Calculations on intermetallic CoCu<sub>3</sub>Pt<sub>4</sub> (space group P4/mmm, tetragonal) with EAM (force field) (remark: without LO-TO splitting) yield a highest-frequency Γ mode without LO–TO splitting of 244 1/cm.
With PET-MAD-S 1.6 (machine-learned potential), we obtain for MgRaAsH (space group P3m1, trigonal) (remark: without LO-TO splitting) a highest-frequency Γ mode without LO–TO splitting of 1020 1/cm.
Calculations on PdO2F2 (space group P-1) with DFT-LDA (remark: doubtful: it relaxed to a cell whose proportions differ from the given one's by over 8%; without LO-TO splitting) yield a highest-frequency Γ mode without LO–TO splitting of 1223 1/cm.
Calculations on Be2ZnSe2Te (space group I-4m2) with GGA-PBEsol (remark: without LO-TO splitting) yield a highest-frequency Γ mode without LO–TO splitting of 544 1/cm.
Calculations on CsGaBr6 (space group P1) with GGA-PBEsol (remark: without LO-TO splitting) yield a highest-frequency Γ mode without LO–TO splitting of 280 1/cm.
Calculations on PbZrN2 (space group I-42d) with PET-MAD-S 1.6 (machine-learned potential) (remark: without LO-TO splitting) yield a highest-frequency Γ mode without LO–TO splitting of 762 1/cm.
Calculations on molybdenum manganese aluminum boride (MoMn<sub>2</sub>AlB<sub>4</sub>) (space group Pmmm, orthorhombic) with GGA-PBEsol (remark: without LO-TO splitting) yield a highest-frequency Γ mode without LO–TO splitting of 897 1/cm.
Calculations on intermetallic ZrTa<sub>2</sub>Fe<sub>3</sub> (space group P4/mmm, tetragonal) with PET-OMat-S (machine-learned potential) (remark: without LO-TO splitting) yield a highest-frequency Γ mode without LO–TO splitting of 227 1/cm.
With MACE-MPA-0 (machine-learned potential), we obtain for Cu<sub>2</sub>SrSiS<sub>4</sub> (space group I-42m, tetragonal) (remark: doubtful: it relaxed to a cell whose proportions differ from the given one's by over 8%; without LO-TO splitting) a highest-frequency Γ mode without LO–TO splitting of 480 1/cm.
With PET-OMAD-S (machine-learned potential), we obtain for tantalum tungsten sulfide (Ta<sub>3</sub>WS<sub>6</sub>) (space group R3, rhombohedral) (remark: without LO-TO splitting) a highest-frequency Γ mode without LO–TO splitting of 456 1/cm.
Calculations on intermetallic FeCo<sub>3</sub>Ni<sub>3</sub> (space group R3m, rhombohedral) with SevenNet-0 (machine-learned potential) (remark: without LO-TO splitting) yield a highest-frequency Γ mode without LO–TO splitting of 311 1/cm.
With GGA-PBEsol, we obtain for intermetallic Rh<sub>5</sub>Pt (space group P-62m, hexagonal) (remark: without LO-TO splitting) a highest-frequency Γ mode without LO–TO splitting of 240 1/cm.
With PET-MAD-S 1.6 (machine-learned potential), we obtain for Ti2TaNb5 (space group P42/mmc) (remark: without LO-TO splitting) a highest-frequency Γ mode without LO–TO splitting of 217 1/cm.
Calculations on CaCu<sub>2</sub>SiTe<sub>4</sub> (space group I-42m, tetragonal) with DFT-LDA (remark: without LO-TO splitting) yield a highest-frequency Γ mode without LO–TO splitting of 362 1/cm.
Calculations on TaY<sub>2</sub>P<sub>3</sub>O (space group Immm, orthorhombic) with GGA-PBEsol (remark: without LO-TO splitting) yield a highest-frequency Γ mode without LO–TO splitting of 578 1/cm.
Calculations on Be<sub>2</sub>Si<sub>2</sub>BiAs<sub>3</sub> (space group C2, monoclinic) with SevenNet-l3i5 (machine-learned potential) (remark: without LO-TO splitting) yield a highest-frequency Γ mode without LO–TO splitting of 484 1/cm.
Calculations on intermetallic TiRu<sub>2</sub>RhAl<sub>2</sub> (space group P4mm, tetragonal) with PET-OMat-S (machine-learned potential) (remark: without LO-TO splitting) yield a highest-frequency Γ mode without LO–TO splitting of 356 1/cm.
Calculations on magnesium gold phosphide (MgAuP) (space group P6<sub>3</sub>/mmc, hexagonal) with MACE-MPA-0 (machine-learned potential) (remark: without LO-TO splitting) yield a highest-frequency Γ mode without LO–TO splitting of 235 1/cm.
Calculations on barium manganese arsenide (BaMnAs) (space group P4/nmm, tetragonal) with SevenNet-0 (machine-learned potential) (remark: doubtful: it relaxed to a cell whose proportions differ from the given one's by over 8%; without LO-TO splitting) yield a highest-frequency Γ mode without LO–TO splitting of 155 1/cm.
With MACE-MPA-0 (machine-learned potential), we obtain for molybdenum ruthenium germanide (MoRuGe) (space group P-6m2, hexagonal) (remark: without LO-TO splitting) a highest-frequency Γ mode without LO–TO splitting of 247 1/cm.
Calculations on intermetallic Ti<sub>7</sub>Ni<sub>6</sub> (space group R-3m, rhombohedral) with MEAM (force field) (remark: without LO-TO splitting) yield a highest-frequency Γ mode without LO–TO splitting of 348 1/cm.
With r²SCAN, we obtain for yttrium iron nickel germanide (Y<sub>2</sub>FeNiGe<sub>4</sub>) (space group Amm2, orthorhombic) (remark: without LO-TO splitting) a highest-frequency Γ mode without LO–TO splitting of 327 1/cm.
Calculations on platinum cobalt germanide (Pt<sub>4</sub>Co<sub>4</sub>Ge) (space group I4/mmm, tetragonal) with r²SCAN (remark: without LO-TO splitting) yield a highest-frequency Γ mode without LO–TO splitting of 246 1/cm.
With SevenNet-0 (machine-learned potential), we obtain for intermetallic Rh<sub>5</sub>NiCu<sub>4</sub> (space group P3m1, trigonal) (remark: without LO-TO splitting) a highest-frequency Γ mode without LO–TO splitting of 254 1/cm.
Calculations on copper tin oxide (Cu<sub>6</sub>SnO<sub>8</sub>) (space group Fm-3m, cubic) with GGA-PBEsol (remark: without LO-TO splitting) yield a highest-frequency Γ mode without LO–TO splitting of 579 1/cm.
With MACE-MPA-0 (machine-learned potential), we obtain for Fe2Al2Si (space group P-3m1) (remark: without LO-TO splitting) a highest-frequency Γ mode without LO–TO splitting of 330 1/cm.
Calculations on zinc cadmium selenide (Zn<sub>2</sub>CdSe<sub>3</sub>) (space group Cmc2<sub>1</sub>, orthorhombic) with HSE (remark: without LO-TO splitting) yield a highest-frequency Γ mode without LO–TO splitting of 213 1/cm.
With PET-OMAD-S (machine-learned potential), we obtain for ordered PbZnSe<sub>0.5</sub>Te<sub>0.75</sub>S<sub>0.75</sub> (space group Pm, monoclinic) (remark: without LO-TO splitting) a highest-frequency Γ mode without LO–TO splitting of 300 1/cm.
With rVV10, we obtain for C<sub>2</sub>N<sub>2</sub>O<sub>3</sub> (space group Pnma, orthorhombic) (remark: without LO-TO splitting) a highest-frequency Γ mode without LO–TO splitting of 2159 1/cm.
With SevenNet-l3i5 (machine-learned potential), we obtain for strontium lanthanum silver silicide (SrLaAg<sub>2</sub>Si<sub>2</sub>) (space group Pmma, orthorhombic) (remark: doubtful: it relaxed to a cell whose proportions differ from the given one's by over 8%; without LO-TO splitting) a highest-frequency Γ mode without LO–TO splitting of 274 1/cm.
With PET-OMAD-S (machine-learned potential), we obtain for ordered Ge<sub>0.75</sub>Sn<sub>0.25</sub>S<sub>0.75</sub>Te<sub>0.25</sub> (space group Amm2, orthorhombic) (remark: without LO-TO splitting) a highest-frequency Γ mode without LO–TO splitting of 244 1/cm.
With PET-OMat-S (machine-learned potential), we obtain for intermetallic MgLi<sub>3</sub> (space group Pm-3m, cubic) (on the lattice of MgGa3) (remark: without LO-TO splitting) a highest-frequency Γ mode without LO–TO splitting of 366 1/cm.